{"compound": "rhombohedral BiSb₃Se₆", "space_group": "No. 160", "method": "DFT-LDA", "VRH shear modulus G [GPa]": 29.95, "VRH Young's modulus [GPa]": 74.34, "elastic stiffness constant C11 [GPa]": 102.4, "elastic stiffness constant C12 [GPa]": 28.33, "elastic stiffness constant C13 [GPa]": 30.79, "elastic stiffness constant C33 [GPa]": 59.03}
{"compound": "rhombohedral ordered SnS₀.₅Te₀.₅", "space_group": "No. 166", "method": "DFT-LDA", "VRH shear modulus G [GPa]": 34.18, "VRH Young's modulus [GPa]": 85.16, "elastic stiffness constant C11 [GPa]": 100.9, "elastic stiffness constant C12 [GPa]": 29.10, "elastic stiffness constant C13 [GPa]": 41.26, "elastic stiffness constant C33 [GPa]": 78.44}
{"compound": "trigonal Ga₃PAsSb", "space_group": "No. 156", "method": "SevenNet-l3i5 (machine-learned potential)", "VRH shear modulus G [GPa]": 28.49, "VRH Young's modulus [GPa]": 73.79, "elastic stiffness constant C11 [GPa]": 103.1, "elastic stiffness constant C12 [GPa]": 43.50, "elastic stiffness constant C13 [GPa]": 36.36, "elastic stiffness constant C33 [GPa]": 102.3}
{"compound": "trigonal MgSn₂SSe₂", "space_group": "No. 164", "method": "PET-OMat-S (machine-learned potential)", "VRH shear modulus G [GPa]": 25.72, "VRH Young's modulus [GPa]": 66.89, "elastic stiffness constant C11 [GPa]": 85.17, "elastic stiffness constant C12 [GPa]": 35.13, "elastic stiffness constant C13 [GPa]": 44.79, "elastic stiffness constant C33 [GPa]": 82.84}
{"compound": "hexagonal Ba₂Hf₂P₃F₃", "space_group": "No. 187", "method": "PET-MAD-S 1.6 (machine-learned potential)", "VRH shear modulus G [GPa]": 7.95, "VRH Young's modulus [GPa]": 20.90, "elastic stiffness constant C11 [GPa]": 18.38, "elastic stiffness constant C12 [GPa]": 14.29, "elastic stiffness constant C13 [GPa]": 4.19, "elastic stiffness constant C33 [GPa]": 120.9}
{"compound": "wurtzite cadmium telluride", "method": "DFT (PBEsol)", "VRH shear modulus G [GPa]": 13.80, "VRH Young's modulus [GPa]": 37.31, "elastic stiffness constant C11 [GPa]": 61.13, "elastic stiffness constant C12 [GPa]": 35.08, "elastic stiffness constant C13 [GPa]": 28.22, "expt.": "CdTe (F-43m): shear modulus 14.2 GPa; CdTe (phase not stated): Young's modulus 35.9 GPa (polycrystal, 77 K, hot-pressed Irtran)"}
{"compound": "Ni3SO6", "space_group": "R3", "method": "DFT (PBEsol)", "remark": "not the ground state", "VRH shear modulus G [GPa]": 73.82, "VRH Young's modulus [GPa]": 193.5, "elastic stiffness constant C11 [GPa]": 330.9, "elastic stiffness constant C12 [GPa]": 151.4, "elastic stiffness constant C13 [GPa]": 93.16, "elastic stiffness constant C33 [GPa]": 236.7}
{"compound": "rhombohedral ordered Sn₀.₇₅Si₀.₂₅O₂", "space_group": "No. 148", "method": "rigid-ion Morse (force field)", "VRH shear modulus G [GPa]": 111.8, "VRH Young's modulus [GPa]": 291.5, "elastic stiffness constant C11 [GPa]": 448.5, "elastic stiffness constant C12 [GPa]": 188.1, "elastic stiffness constant C13 [GPa]": 124.1, "elastic stiffness constant C33 [GPa]": 468.2}
{"compound": "rhombohedral Al₄NP₂As", "space_group": "No. 160", "method": "PET-MAD-S 1.6 (machine-learned potential)", "VRH shear modulus G [GPa]": 46.10, "VRH Young's modulus [GPa]": 118.4, "elastic stiffness constant C11 [GPa]": 144.4, "elastic stiffness constant C12 [GPa]": 69.36, "elastic stiffness constant C13 [GPa]": 46.55, "elastic stiffness constant C33 [GPa]": 213.8}
{"compound": "trigonal Ti₂Ni₂Cu₂Al₉", "space_group": "No. 156", "method": "PET-OMat-S (machine-learned potential)", "VRH shear modulus G [GPa]": 54.20, "VRH Young's modulus [GPa]": 138.4, "elastic stiffness constant C11 [GPa]": 171.3, "elastic stiffness constant C12 [GPa]": 71.45, "elastic stiffness constant C13 [GPa]": 67.27, "elastic stiffness constant C33 [GPa]": 177.4}
{"compound": "rhombohedral ordered LaGa₀.₅Al₀.₅O₃", "space_group": "No. 148", "method": "MACE-MPA-0 (machine-learned potential)", "VRH shear modulus G [GPa]": 91.66, "VRH Young's modulus [GPa]": 235.1, "elastic stiffness constant C11 [GPa]": 312.4, "elastic stiffness constant C12 [GPa]": 132.0, "elastic stiffness constant C13 [GPa]": 100.4, "elastic stiffness constant C33 [GPa]": 332.0}
{"compound": "trigonal ordered Hg₀.₅Zn₀.₅Se", "space_group": "No. 156", "method": "DFT (PBEsol)", "remark": "doubtful", "VRH shear modulus G [GPa]": 17.96, "VRH Young's modulus [GPa]": 48.63, "elastic stiffness constant C11 [GPa]": 75.38, "elastic stiffness constant C12 [GPa]": 45.40, "elastic stiffness constant C13 [GPa]": 38.82, "elastic stiffness constant C33 [GPa]": 106.0}
{"compound": "monoclinic PbSi₂N₄", "space_group": "No. 9", "method": "PET-OMAD-S (machine-learned potential)", "VRH shear modulus G [GPa]": 80.59, "VRH Young's modulus [GPa]": 211.9}
{"compound": "BaSrAs4O12", "space_group": "P2/m", "method": "MACE-MPA-0 (machine-learned potential)", "VRH shear modulus G [GPa]": 52.10, "VRH Young's modulus [GPa]": 134.0, "Poisson's ratio (Hill)": 0.285, "polycrystalline longitudinal sound velocity [km s⁻¹]": 5.966, "transverse wave speed cT in a polycrystalline solid [km s⁻¹]": 3.269, "Debye temperature derived from elastic moduli [K]": 455.1}
{"compound": "zinc-blende SiGe", "space_group": "F-43m", "method": "r2SCAN meta-GGA", "VRH shear modulus G [GPa]": 63.86, "VRH Young's modulus [GPa]": 153.0, "ΔE relative to Cm [meV per atom]": 4.21}
{"compound": "trigonal HfTiWN₃", "space_group": "No. 156", "method": "PET-OMAD-S (machine-learned potential)", "VRH shear modulus G [GPa]": 96.53, "VRH Young's modulus [GPa]": 260.6, "elastic stiffness constant C11 [GPa]": 391.4, "elastic stiffness constant C12 [GPa]": 189.5, "elastic stiffness constant C13 [GPa]": 271.4, "elastic stiffness constant C33 [GPa]": 366.1}